rhombohedral Ba2AlSe3 (space group R-3c) was studied in r2SCAN+rVV10, where its formation energy per atom equals -1.82 eV atom⁻¹.